First-principles data

ruthenium cluster (n = 5) on a bare TiN(111) substrate with an titanium-terminated surface (adsorbed without reacting with the surface) was studied in RPBE (remark: the same calculation in r2SCAN+rVV10 missed its lab check; a much lower form may have been missed; a larger cell may hold a lower, longer shape; the slab's magnetism may be an artefact; the heaped form may be barely stable, or a saddle), where its energy of the heaped or upright form less the flat-lying form equals 4.90 eV.
Within PBEsol, monolayer MoS2 with an adsorbed Ag_3 cluster (adsorbed without reacting with the surface) (remark: the same calculation in r2SCAN+rVV10 missed its lab check) is found to have an energy of the heaped or upright form less the flat-lying form of -0.34 eV.
Mo ad-cluster of 3 atoms on Cu(100) (adsorbed without reacting with the surface) was studied in r2SCAN+rVV10 (remark: this method missed its lab check), where its energy of the heaped or upright form less the flat-lying form equals 1.71 eV.
Within PBEsol, Sb_5 cluster on low-cristobalite SiO2(101) with 4.9 single silanol groups per square nanometre (adsorbed without reacting with the surface) (remark: the same calculation in r2SCAN+rVV10 missed its lab check; the flat form isn't level) is found to have an energy of the heaped or upright form less the flat-lying form of -1.03 eV.
Within RPBE, a 4-atom Mo cluster on a θ-TaN(0001) slab whose next N plane is replaced entirely by NH (adsorbed without reacting with the surface) (remark: the same calculation in r2SCAN+rVV10 missed its lab check; rests on an intact structure that is metastable against reacting with the surface; an idealized termination) is found to have an energy of the heaped or upright form less the flat-lying form of -2.83 eV.
Within rev-vdW-DF2, Mg5 cluster on H-terminated Si(111) (one H per top Si atom) (adsorbed without reacting with the surface) (remark: the same calculation in r2SCAN+rVV10 missed its lab check; a larger cell may hold a lower, longer shape; rests on an intact structure that is metastable against reacting with the surface; the flat form may be barely stable, or a saddle) is found to have an energy of the heaped or upright form less the flat-lying form of -0.07 eV.
the GaN(10-10)-supported In_4 cluster (bare support) (adsorbed without reacting with the surface) was studied in rev-vdW-DF2 (remark: the same calculation in r2SCAN+rVV10 missed its lab check), where its energy of the heaped or upright form less the flat-lying form equals 1.03 eV.
Within r2SCAN+rVV10, Bi ad-cluster of 6 atoms on Ru(0001) (adsorbed without reacting with the surface) (remark: this method missed its lab check; a larger cell may hold a lower, longer shape; the program warned about an electronic state) is found to have an energy of the heaped or upright form less the flat-lying form of 5.44 eV.
Within PBEsol, monolayer WSe2 with an adsorbed Bi_3 cluster (adsorbed without reacting with the surface) (remark: the same calculation in r2SCAN+rVV10 missed its lab check) is found to have an energy of the heaped or upright form less the flat-lying form of 0.22 eV.
Rh ad-cluster of 4 atoms on Pt(111) (adsorbed without reacting with the surface) was studied in RPBE (remark: the same calculation in r2SCAN+rVV10 missed its lab check; its magnetic state differs between methods), where its energy of the heaped or upright form less the flat-lying form equals 0.69 eV.
a 2-atom Ag cluster on bare MgO(100) (unreacted with the surface) was studied in rev-vdW-DF2 (remark: the same calculation in r2SCAN+rVV10 missed its lab check), where its energy of the heaped or upright form less the flat-lying form equals -0.18 eV.
Within rev-vdW-DF2, the Ru cluster of 3 atoms on the hydroxylated α-Al2O3(0001) surface, with 15.3 bridging OH per nm² (adsorbed without reacting with the surface) (remark: the same calculation in r2SCAN+rVV10 missed its lab check) is found to have an energy of the heaped or upright form less the flat-lying form of -0.31 eV.